Simulation summary

Y4ScIr5 (P4/mmm) was studied in r2SCAN (remark: metallic, and in good metals electrons carry most of the heat), where its K/G equals 2.84, its longitudinal sound velocity equals 4.27 km s⁻¹, its shear wave velocity equals 2.09 km s⁻¹, its Debye velocity equals 2.35 km s⁻¹, its TD equals 261 K and its amorphous limit of the lattice thermal conductivity equals 0.65 W m-1 K-1.